InAlN2 in R-3m, +1% biaxial strain in the (0001) plane, other dimensions held / HSE06@PBE / computed band gap: 2.82 eV [observed: Al0.5In0.5N (alloy, wurtzite, P63mc): optical gap 2.56 eV (film, sputtered on sapphire, degenerate n-type 10^20-10^21 cm-3, Burstein-Moss shifted)]
LuNbO4 in P-4m2, No. 115 / DFT-HSE06 / computed band gap: 3.03 eV
Na2CO3 in C2/m, -1% biaxial strain in the (010) plane / revPBE / computed band gap: 4.63 eV
ordered TlInI0.5Cl0.5Br in P4mm, No. 99 / DFT-r2SCAN / computed band gap: 1.82 eV
Cs2AuCuO2 in C2/m, No. 12 / DFT-r2SCAN / computed band gap: 1.35 eV
ScNb3 in P2/m, -3% uniaxial strain along [100], other dimensions held / DFT-r2SCAN / computed band gap: 0.00 eV
Sc2AlBi3 in P-6m2, No. 187 / DFT-r2SCAN / computed band gap: 0.00 eV
LaPIn2O6 in P-3m1, No. 164 / DFT-PBEsol / computed band gap: 0.84 eV
WMo in Cmmm, -3.6% biaxial strain in the (001) plane, other dimensions held / RPBE / computed band gap: 0.00 eV
ordered GaP0.25As0.25Sb0.5 in Cm, No. 8 / GW (G0W0 from PBE) (remark: doubtful: the step to a band edge, which was taken from another method's bands, may not hold here) / computed band gap: 0.90 eV
TaMo in R-3m, No. 166, under biaxial strain of +3% in the (0001) plane / LAK / computed band gap: 0.00 eV
zinc-blende CdS, uniaxial [111] strain of -0.75% / DFT-PBE / computed band gap: 1.02 eV [observed: unstrained CdS (zincblende, F-43m): band gap 2.4 eV (300 K, direct)]
Sr3ZrTi2O9 in P-3m1, +3% uniaxial strain along [0001], other dimensions held / DFT-PBE / computed band gap: 2.14 eV
ordered VS0.5Se1.5 in P3m1, No. 156, under biaxial strain of -1% in the (0001) plane / DFT-PBE / computed band gap: 0.00 eV
PbZnS2 in R-3m, No. 166, under biaxial strain of -3% in the (0001) plane / rev-vdW-DF2 / computed band gap: 0.60 eV
RuNbN2 in P4/mmm, No. 123 / SCAN / computed band gap: 0.00 eV